* zinc-blende CdTe (F-43m), interstitial Cu: DD-RSH-CAM distance from the Cu atom to its nearest neighbour, Te (charge +1) 2.65 Å